First-principles data

With GFN1-xTB (tight binding), we obtain for rhombohedral Bi4Se2S [R-3m] (pressurized to 3 GPa) a lowest optical phonon frequency at Γ (imaginary shown as negative) of 37.32 cm^-1.
Calculations on trigonal InGeTe3 [P-31m] with HSE06+D3(BJ) yield an electron effective mass of 0.31 mₑ.
With LDA+SOC, we obtain for CsCl-type PdIn (uniaxially strained by +2.25% along [111]) a lowest optical phonon frequency at Γ (imaginary shown as negative) of 129.2 cm^-1.
Calculations on cubic TiCo4Ga [F-43m] with r²SCAN (remark: doubtful; without LO-TO splitting) yield a highest optical phonon frequency at Γ of 386 cm^-1.
With SG4, we obtain for BeCd3S2Se2 [R3m] (on the lattice of BeZn3S2Se2) an average ε_∞ of 6.726 and a directionally averaged long-wavelength refractive index of 2.593.
Calculations on hexagonal ordered Na0.5Li0.5O [P-6m2] with r²SCAN yield a volume of 10.9 Å3/atom.
With r²SCAN, we obtain for rhombohedral ordered Mg0.5Cd0.5Te [R3m] ([0001] axis strained by -3%, remaining dimensions unchanged) an energy difference ΔE with respect to the unstrained lattice of 6.619 meV per atom and a uniaxial stress σ (positive in tension) of -1.968 GPa.
Calculations on monoclinic Cs2Li4LaAcAs4 [C2/m] with r²SCAN yield a m_h* (harmonic average over directions) of 0.408 mₑ, a Hill shear modulus of 21.93 GPa, a polycrystalline Young's modulus (Hill) of 53.18 GPa, a maximum zone-centre vibrational frequency of the computational cell of 376.1 cm^-1, a Voigt-Reuss-Hill Poisson ratio ν_VRH of 0.212 and a longitudinal sound velocity v_l (polycrystalline) of 3.572 km/s.
Calculations on BaMoSe4 [I41/a] with r²SCAN yield an electron effective mass of 1.03 mₑ.
Calculations on tetragonal Mg4IrMn [I422] with r²SCAN yield an a-axis lattice constant of 6.606 angstrom, a c-axis lattice parameter of 5.267 angstrom, a crystal density of 4.976 g cm⁻³, a ⟨d_NN⟩ of 2.735 angstrom and an average bond length from Mn to its 10 closest atoms of 2.756 angstrom.
With PBEsol, we obtain for tetragonal Ta3In [P4/mmm] (remark: without LO-TO splitting) a highest optical phonon frequency at Γ of 184 cm^-1.
Calculations on L12 Cu3Al with PBEsol yield a room-temperature resistivity of 4.0 μΩ·cm.
With PBEsol, we obtain for monoclinic B5P2AsBi2 [C2] (pressurized to 10 GPa) a calculated energy gap of 0.79 eV.
With PBEsol+D3(BJ), we obtain for monoclinic K3La3S3TeSe2 [Cm] a m_h* (harmonic average over directions) of 0.742 mₑ.
Calculations on Hf3S2SeTe3 [R3] (-1% biaxial strain in the (0001) plane) with rVV10 yield a density of states within about 0.2 eV of the Fermi energy of 0.230 states/eV per atom, an energy difference ΔE with respect to the unstrained lattice of 1.762 meV per atom and an average of the two in-plane principal stresses (tension taken as positive) of -1.057 GPa.
With PET-OMat-S (machine-learned potential), we obtain for tetragonal Cr4Ir3Rh [I4/mmm] (remark: doubtful: the cell and its end members may not have kept one structure) an excess enthalpy over a mechanical mixture of P4/mmm CrRh and P4/mmm CrIr of -2.549 meV per atom.
Calculations on hexagonal TaSnSe2 [P-6m2] with r2SCAN+SOC yield a volume of 23.7 Å3/atom.
With GFN1-xTB (tight binding), we obtain for rhombohedral Ga2Al2PAs3 [R3m] (remark: without LO-TO splitting) a highest optical phonon frequency at Γ of 355 cm^-1.
Calculations on tetragonal Y5Zn [P4/mmm] with HSE06 yield a density of states within about 0.4 eV of the Fermi energy of 1.117 states/eV per atom.
With TM, we obtain for tetragonal Ga4PAs2Sb [I-4] a volume of 23.2 Å3/atom.
With PBEsol, we obtain for tetragonal YTaO4 [I4_1/amd] an elastic constant C33 of 264.4 GPa, an elastic constant C44 of 29.36 GPa, a Voigt-Reuss-Hill Poisson ratio ν_VRH of 0.359, a longitudinal sound velocity v_l (polycrystalline) of 5.508 km/s, an isotropic aggregate V_S of 2.581 km/s and a Debye temperature from elastic constants of 355.1 K.
Calculations on cubic TiIrMgAl [F-43m] with PET-OMat-S (machine-learned potential) yield a formation energy from the elements of -0.65 eV/atom.
Calculations on monoclinic Sc3Hf2ZrNi6 [C2/m] with PET-OMat-S (machine-learned potential) yield a bulk elastic modulus of 124 GPa.
Calculations on tetragonal Ti2ZnSn [P4/mmm] with PET-MAD-S 1.6 (machine-learned potential) yield a lowest optical phonon frequency at Γ (imaginary shown as negative) of 140.5 cm^-1.